{"compound": "anti-CdI2-type Ti2O", "space_group": "P-3m1", "system": "+1% uniaxial strain along [1-100]", "method": "SevenNet-l3i5 (machine-learned potential)", "strain energy [meV per atom]": 1.025, "uniaxial normal stress (compression negative) [GPa]": 2.668}
{"compound": "cubic MnZr3O", "space_group": "Pm-3m, no. 221", "system": "-3% uniaxial strain along [110], other dimensions held", "method": "PBEsol+U", "mean density of states in a window of roughly ±0.2 eV centred on E_F [states/eV per atom]": 0.923, "spin polarisation near the Fermi level [%]": -31.04, "maximum site-projected spin moment [Bohr magnetons]": 4.253}